First-principles data

Ca2Pd2Pt4P in I4/mmm by r2SCAN meta-GGA (remark: elastically unstable) → mass per unit volume 11.7 g/cc
O1 Zr2 in P42/mnm, #136 by r2SCAN meta-GGA (remark: elastically unstable) → mass per unit volume 6.85 g/cc
Ba1 Bi1 O4 Sr1 in I4mm, #107 by r2SCAN meta-GGA → mass per unit volume 6.70 g/cc
VF5 in Pnma by r2SCAN+rVV10 → mass per unit volume 3.12 g/cc
Ba1 Ga1 Nb1 O5 in C2/c, #15 by r2SCAN meta-GGA (remark: elastically unstable) → mass per unit volume 5.45 g/cc
Ca3 O1 Si1 in Pnma, #62 by r2SCAN meta-GGA → mass per unit volume 2.63 g/cc
As1 La2 Pt4 Sn3 in P-4m2, #115 by r2SCAN meta-GGA → mass per unit volume 11.1 g/cc
Fe2CuAl3 in P4/mmm by r2SCAN meta-GGA → mass per unit volume 5.74 g/cc